compound & space group & system & theory & quadrupole coupling eQVzz/h of ⁶⁷Zn [MHz] & field-gradient asymmetry η & net spin on the atom (in its Voronoi cell) [electrons] & net s spin on the atom (in its PAW sphere) [electrons] & net p spin on the atom (in its PAW sphere) [electrons] & net d spin on the atom (in its PAW sphere) [electrons] \\
\hline
InGaZnO4 & P2/m & Zn on Ga's site next to Zn on Ga's site, Ga and Zn ordered in rows, charge +1, spin 3/2, about Cs symmetry, nucleus: Zn with 4 O at 1.95 to 2.00 Å, part of the defect, 2.52 Å from the atom with the most spin & DFT-HSE06 & 4.93 & 0.59 & 0.010 & -0.006 & -0.005 & 0.021 \\